Calculated properties

At the r²SCAN level, GdAg2Si2 (I4/mmm) shows a formation energy per atom of -0.4 eV/atom. According to r2SCAN+D4, P2S9 (P1) has a mass per unit volume of 2.08 g cm⁻³ and a formation energy with respect to competing phases of 91 meV atom⁻¹. According to r²SCAN, hexagonal Laves phase Mn2Co3Ge (P63/mmc) has a volume of 13 A^3/atom. According to HSE06, Li4CuAlSe4 (I-42m) has a calculated minimum vertical gap between the valence and conduction bands of 3.12 eV, a mass per unit volume of 3.72 g cm⁻³ and a formation energy with respect to competing phases of 85 meV atom⁻¹. At the r2SCAN+rVV10 level, KSc2InS4 (R-3m) shows a calculated band gap of 1.3 eV. According to PBEsol, Pd3Pb2S2 (R-3m) has a volume of 20 A^3/atom. According to r2SCAN+rVV10, KAuI3 (C2/m) has a mass per unit volume of 5.31 g cm⁻³, a formation energy with respect to competing phases of 10 meV atom⁻¹ and a cohesive energy (E_coh) of 2.54 eV/atom. According to r²SCAN, Li2BeTeBr2 (R3m) has a volume of 22 A^3/atom.